{"formula": "Ca2AgSi2", "sg": "No. 12", "xc": "DFT (r2SCAN)", "reflectance at a wavelength of 450 nm [%]": 45, "reflectance at a wavelength of 550 nm [%]": 43, "reflectance at a wavelength of 633 nm [%]": 39, "reflectance at a wavelength of 650 nm [%]": 39}
{"formula": "Sr2Pd4CuSi3", "sg": "No. 115", "xc": "DFT (r2SCAN)", "reflectance at a wavelength of 450 nm [%]": 44, "reflectance at a wavelength of 550 nm [%]": 57, "reflectance at a wavelength of 633 nm [%]": 64, "reflectance at a wavelength of 650 nm [%]": 65}
{"formula": "BiMnSe2", "sg": "No. 166", "xc": "r2SCAN+rVV10", "reflectance at a wavelength of 450 nm [%]": 46, "reflectance at a wavelength of 550 nm [%]": 45, "reflectance at a wavelength of 633 nm [%]": 45, "reflectance at a wavelength of 650 nm [%]": 46}
{"formula": "Mo2AlB2", "sg": "No. 127", "xc": "DFT (r2SCAN)", "reflectance at a wavelength of 450 nm [%]": 56, "reflectance at a wavelength of 550 nm [%]": 49, "reflectance at a wavelength of 633 nm [%]": 49, "reflectance at a wavelength of 650 nm [%]": 48}